First-principles data

According to r²SCAN, MgCaO2 [Pmmn] has a shear modulus of 93 GPa and a Young modulus of 226 GPa.

According to r2SCAN+U, NiMgLa2O5 [P21/m] has a largest site-resolved magnetic moment of 1.64 μ_B, a μ0M of 0.00 T and an E(lowest non-FM order) − E(FM) of -71 meV per magnetic atom.

At the r2SCAN+rVV10 level, SnMnBi2S6 [P-1] shows a calculated density of 5.82 g/cm3, a formation energy ΔEcp relative to the most competing phases of 36 meV per atom and an atomisation energy per atom of 3.62 eV per atom.

At the r²SCAN level, a (001)-oriented surface of ZnPd3Mn4 [Pmmm] shows a surface energy per unit area of 1.51 J/m².

At the r²SCAN level, Ni2CeBa3O9 [P63/mmc] (gap: G0W0, wavelength: 589, thickness: 500) shows a computed Kane energy parameter of the lowest vertical band-to-band transition of 0.07 eV.

According to r²SCAN, BeHg3S4 [Pmn21] has a calculated density of 6.85 g/cm3, a formation energy ΔEcp relative to the most competing phases of 46 meV per atom and an atomisation energy per atom of 2.57 eV per atom.

According to r²SCAN, SrC2 [R-3m] has a bulk modulus K of 58 GPa.

At the r²SCAN level, a (113)-oriented surface of Y2O2CN2 [Fmmm] shows an ionization energy of 5.04 eV.